DFT results

With HSE06 hybrid DFT, we obtain for Na2Hg3S4 [Ibam] a calculated lowest direct bandgap of 2.23 eV.